Computed values

## N on O's site in amorphous InGaZnO4 of low density (5.24 g/cm³), at an O site originally bonded to Ga at 1.82 Å, Ga at 1.89 Å, Zn at 2.03 Å
HISS results
remark: a learned potential made the glass; not checked against measurements, and a related check on crystals missed; a single hole may be bound too weakly; one site in one model
Ec − ε(+1/0): 2.13 eV
Ec − ε(0/-1): 0.91 eV
ε(+1/0) − Ev: 1.09 eV
ε(0/-1) − Ev: 2.32 eV

## F-for-O substitution in amorphous In-Ga oxide with 2 In to every 1 Ga, on a host O site, original nearest neighbours Ga (1.85 Å), Ga (1.87 Å) and In (2.30 Å)
DD-PBE0 results
remark: a learned potential made the glass; not checked against measurements; one site in one model; may include the glass's own relaxation
Ec − ε(+1/-1): -0.95 eV

## Cl occupying the oxygen site in amorphous 4:2:3 In-Ga-Zn oxide, O site, originally CN = 3 with r(O–In) = 2.07, 2.10, 2.17 Å
DD-PBE0 results
remark: a learned potential made the glass; not checked against measurements; one site in one model; the ion has left its site, so it's more like an interstitial near a neutral vacancy
Ec − ε(+1/-1): -0.39 eV

## N on O's site in amorphous In-Ga-Zn oxide (In:Ga:Zn = 5:1:6), at an O site originally bonded to Zn at 1.91 Å, Zn at 1.93 Å, Zn at 1.94 Å, Zn at 1.98 Å
DFT-HSE06 results
remark: a learned potential made the glass; not checked against measurements, and a related check on crystals missed; the RPA puts such levels lower in energy; one site in one model
Ec − ε(+1/-1): 0.98 eV

## oxygen interstitial (O_i) in amorphous In-Zn oxide with In:Zn = 2:1, at a site where it rests at charge 0 as a peroxide ion, with O bonded to Zn at 1.96 Å, In at 2.20 Å, In at 2.56 Å, and O bonded to Zn at 2.03 Å, In at 2.23 Å
HSE06 (relaxed in HSE06) results
remark: a learned potential made the glass; not checked against measurements, and a related check on crystals missed; the RPA puts such levels lower in energy; one site in one model; the glass itself moved as HSE06 relaxed it
Ec − ε(0/-2): 0.43 eV

## F occupying the oxygen site in amorphous 2:1:2 In-Ga-Zn oxide, O site, original bond lengths 1.97 Å (Zn), 2.04 Å (In), 2.09 Å (In)
DFT-r2SCAN results
remark: a learned potential made the glass; not checked against measurements; one site in one model; in a larger cell the conduction band may take its electrons
Ec − ε(+1/-1): -1.62 eV

## oxygen interstitial (O_i) in amorphous In-Ga oxide with In:Ga = 3:1, site of a peroxide dumbbell at defect charge 0, one O lying 2.07 Å from Ga and 2.25 and 2.61 Å from two In, its partner 2.05 and 2.19 Å from two In
DFT-r2SCAN results
remark: a learned potential made the glass; not checked against measurements, and a related check on crystals missed; a single hole may be bound too weakly; one site in one model
Ec − ε(0/-1): 0.25 eV
Ec − ε(-1/-2): 0.43 eV
ε(0/-1) − Ev: 1.01 eV
ε(-1/-2) − Ev: 0.83 eV

## Cl occupying the oxygen site in amorphous 2:1:1 In-Ga-Zn oxide, O site originally coordinated by Ga (1.84 Å), Zn (1.86 Å) and In (2.14 Å)
DD-PBE0 results
remark: a learned potential made the glass; not checked against measurements; one site in one model; includes a lasting rearrangement of the glass
Ec − ε(+1/-1): -0.42 eV

## F on O's site in amorphous In-Ga-Zn oxide (In:Ga:Zn = 1:3:2), at an O site originally bonded to Ga at 1.89 Å, Zn at 1.99 Å, Zn at 1.99 Å, Zn at 2.00 Å
DFT-r2SCAN results
remark: a learned potential made the glass; not checked against measurements; one site in one model; the ion has left its site, so it's more like an interstitial near a neutral vacancy; includes a lasting rearrangement of the glass
Ec − ε(+1/-1): -0.82 eV

## one H substituting for O in amorphous In-Ga-Zn oxide (In:Ga:Zn = 1:1:2), 3 sites averaged, local shell Ga1Zn2
DFT-HSE06 results
remark: a learned potential made the glass; not checked against measurements; the RPA puts such levels lower in energy; some of its traps are shallow in r2SCAN, and may ionise in a larger cell
Ec − ε(+1/-1): -0.85 eV
Ec − E(+1/-1), both charge states taken after any downhill hop: -1.03 eV

## C on B's site beside C on N's site in free-standing monolayer h-BN
r2SCAN+rVV10 results
remark: the electrons may not be bound; the conduction band edge is a weakly bound state; such values missed their lab check
Ec − ε(0/-1): -0.17 eV

## N on O's site in amorphous In-Ga oxide (In:Ga = 1:1), at an O site originally bonded to Ga at 1.83 Å, In at 2.09 Å, In at 2.10 Å
HISS results
remark: a learned potential made the glass; not checked against measurements, and a related check on crystals missed; a single hole may be bound too weakly; one site in one model; includes a lasting rearrangement of the glass
Ec − ε(+1/0): 2.75 eV
ε(+1/0) − Ev: 0.75 eV

## N on O's site in amorphous In-Ga-Zn oxide (In:Ga:Zn = 10:1:1), at an O site originally bonded to Ga at 1.87 Å, In at 2.19 Å, In at 2.31 Å
DD-PBE0 results
remark: a learned potential made the glass; not checked against measurements, and a related check on crystals missed; a single hole may be bound too weakly; one site in one model
Ec − ε(+1/0): 1.01 eV
Ec − ε(0/-1): 0.34 eV
ε(+1/0) − Ev: 1.75 eV
ε(0/-1) − Ev: 2.43 eV

## oxygen interstitial defect in amorphous In-Ga-Zn oxide of metal composition In:Ga:Zn = 2:1:3, at a site where it rests at charge 0 as a peroxide ion, with O bonded to Zn at 1.95 Å, Zn at 2.13 Å, In at 2.24 Å, and O bonded to Zn at 2.02 Å, Ga at 2.16 Å, Zn at 2.47 Å
DFT-r2SCAN results
remark: a learned potential made the glass; not checked against measurements, and a related check on crystals missed; a single hole may be bound too weakly; one site in one model; includes a lasting rearrangement of the glass; a lower form of another sort isn't counted
Ec − ε(-1/-2): 0.87 eV
ε(-1/-2) − Ev: 0.23 eV

## oxygen vacancy (V_O) in amorphous gallium zinc oxide with Ga:Zn = 1:5, mean over 6 sampled sites, local environment of O: 1 Ga + 2 Zn
DFT-HSE06 results
remark: a learned potential made the glass; not checked against measurements; the RPA puts such levels lower in energy
Ec − ε(+2/0): 0.43 eV
Ec − E(+2/0), both charge states taken after any downhill hop: 0.27 eV
(+2/0) level depth below EC, both charge states fixed at one site: 0.43 eV

## O-O dimer formed by self-trapped holes (peroxide, defect charge +2) in an amorphous oxide with cation ratio In:Ga:Zn = 1:4:1, on atoms within a few Å of an O site at the VBM, initially bonded to Ga (1.82 Å), Ga (1.91 Å) and In (2.10 Å)
DD-PBE0 results
remark: a learned potential made the glass; not checked against measurements, and a related check on crystals missed; a single hole may be bound too weakly; one site in one model; includes a lasting rearrangement of the glass
Ec − ε(+2/+1): 1.90 eV
ε(+2/+1) − Ev: 2.26 eV

## (O2)_i in amorphous In–Ga–Zn–O (In:Ga:Zn = 1:2:1), site next to a void, relaxing at q = 0 to triplet O2 with one O–Zn bond of 2.46 Å and no metal bond on the other O
DFT-r2SCAN results
remark: a learned potential made the glass; not checked against measurements, and a related check on crystals missed; one site in one model
Ec − ε(0/-2): 0.34 eV
Ec − ε(0/-1): 0.29 eV
Ec − ε(-1/-2): 0.40 eV

## Cl-for-O substitution in amorphous In-Zn oxide with 1 In to every 3 Zn, O site originally coordinated by three Zn at 1.97, 1.99 and 2.06 Å and one In at 2.22 Å
DFT-r2SCAN results
remark: a learned potential made the glass; not checked against measurements; one site in one model; in a larger cell the conduction band may take its electrons
Ec − ε(+1/-1): -1.65 eV

## N on O's site in amorphous Ga-Zn oxide (Ga:Zn = 1:2), at an O site originally bonded to Zn at 1.96 Å, Zn at 1.97 Å, Zn at 1.99 Å, Zn at 2.00 Å
DFT-HSE06 results
remark: a learned potential made the glass; not checked against measurements, and a related check on crystals missed; the RPA puts such levels lower in energy; one site in one model
Ec − ε(+1/-1): 1.50 eV

## oxygen interstitial (O_i) in amorphous In-Zn oxide with In:Zn = 5:1, site of a peroxide dumbbell at defect charge 0, one O lying 1.95 Å from Zn and 2.36 Å from In, its partner 2.12 Å from Zn and 2.15 Å from In
DD-PBE0 results
remark: a learned potential made the glass; not checked against measurements, and a related check on crystals missed; one site in one model
Ec − ε(0/-2): 0.58 eV
ε(0/-2) − Ev: 1.96 eV

## oxygen interstitial defect in amorphous In-Ga-Zn oxide of metal composition In:Ga:Zn = 1:1:4, site-averaged
DFT-r2SCAN results
remark: a learned potential made the glass; not checked against measurements, and a related check on crystals missed; the RPA puts such levels lower in energy
Ec − ε(0/-2): 0.84 eV

## Cl-for-O substitution in amorphous In-Zn oxide with 1 In to every 1 Zn, O site originally coordinated by Zn (1.93 Å) and three In (2.11, 2.13 and 2.62 Å)
DFT-r2SCAN results
remark: a learned potential made the glass; not checked against measurements; one site in one model; includes a lasting rearrangement of the glass; in a larger cell the conduction band may take its electrons
Ec − ε(+1/-1): -1.23 eV

## hydrogen interstitial in a-In2O3, simulation cell of 180 atoms, sample ID 4
DFT-r2SCAN results
remark: a learned potential made the glass; not checked against measurements; the RPA puts such levels lower in energy; the trap may ionise in a larger cell
trap depth below EC of the (+1/-1) level, with the energetically preferred site taken for each charge: -1.04 eV

## N occupying the oxygen site in amorphous 2:2:1 In-Ga-Zn oxide, O site, originally CN = 3 with r(O–In) = 2.05, 2.07, 2.14 Å
HSE06 (relaxed in HSE06) results
remark: a learned potential made the glass; not checked against measurements, and a related check on crystals missed; the RPA puts such levels lower in energy; one site in one model
Ec − ε(+1/-1): 0.69 eV

## hydrogen interstitial (H_i) in amorphous In-Zn oxide with In:Zn = 1:5, sample-averaged
DFT-r2SCAN results
remark: a learned potential made the glass; not checked against measurements; the RPA puts such levels lower in energy; some of its traps are shallow in r2SCAN, and may ionise in a larger cell
trap depth below EC of the (+1/-1) level, with the energetically preferred site taken for each charge: -0.96 eV

## oxygen interstitial defect in amorphous In-Ga-Zn oxide of metal composition In:Ga:Zn = 3:1:2, peroxide dumbbell when relaxed at charge 0, O–Ga 1.92 Å and O–Zn 1.98 Å at one end, O–Ga 2.02/2.09 Å at the other
DD-PBE0 results
remark: a learned potential made the glass; not checked against measurements, and a related check on crystals missed; a single hole may be bound too weakly; one site in one model
Ec − ε(0/-1): 0.07 eV
Ec − ε(-1/-2): 1.75 eV
ε(0/-1) − Ev: 2.86 eV
ε(-1/-2) − Ev: 1.19 eV

## peroxy linkage formed by self-trapped holes (charge state +2) in an amorphous oxide of In and Ga in the atomic ratio 1:2, residing within a few Å of an O atom with states at the top of the valence band, original first shell: 1 Ga at 1.80 Å, 2 In at 2.13 and 2.20 Å
DD-PBE0 results
remark: a learned potential made the glass; not checked against measurements, and a related check on crystals missed; one site in one model
Ec − ε(+2/0): 2.14 eV
ε(+2/0) − Ev: 1.76 eV

## oxygen interstitial defect in amorphous In-Ga-Zn oxide of metal composition In:Ga:Zn = 3:2:1, at a site where it rests at charge 0 as a peroxide ion, with O bonded to Ga at 1.93 Å, In at 2.28 Å, and O bonded to In at 2.25 Å
DFT-r2SCAN results
remark: a learned potential made the glass; not checked against measurements, and a related check on crystals missed; a single hole may be bound too weakly; one site in one model; a lower form of another sort isn't counted
Ec − ε(-1/-2): 1.28 eV
ε(-1/-2) − Ev: 0.16 eV